First-principles data

[rev-vdW-DF2] C(ads) on the Al-terminated (110) face of Al₃Ta, 1.4 × 10¹⁴ C atoms/cm², lowest-energy position: z(C) − z(top atoms of clean surface) = 0.20 angstrom, shortest d(C–Al) = 1.99 angstrom, shortest d(C–Ta) = 2.04 angstrom, C Bader charge = -2.33 e